{"compound": "1T-NbS2", "space_group": "P-3m1", "system": "+2% uniaxial strain along [11-20]", "experiment": "unstrained NbS2 (2H, P63/mmc): band gap = 0 eV (a metal, no gap)", "method": "HSE06+D3(BJ)", "calculated band-gap energy [eV]": 0.00}